## Ru(0001) fully covered with fcc-site H, O atom (bonded to Ru; one of 2 alike) of intact adsorbed RuO4, coverage 0.99 per nm²
r2SCAN ΔSCF on r2SCAN+rVV10 geometries results
remark: not checked against measurements; at best metastable, as a reacted form is lower; a charge-transfer final state, so the main line may lie higher
core-level O 1s binding-energy shift (relative to O bonded to Ru in gaseous RuO4, after adding the adsorbate-free surface's work function): -5.10 eV
final-state (screening) part of the O 1s shift (relative to O bonded to Ru in gaseous RuO4, after adding the adsorbate-free surface's work function): -3.43 eV

## the gas-phase reaction SnCl(OiPr)3 → SnCl(OiPr)2 + OiPr
a collision-limit estimate on PBE0-D3(BJ) results
remark: not checked against measurements
log10 of an upper bound on the high-pressure rate constant in s⁻¹ (200 °C): -11.9
log10 of an upper bound on the high-pressure rate constant in s⁻¹ (300 °C): -6.1
log10 of an upper bound on the high-pressure rate constant in s⁻¹ (400 °C): -2.1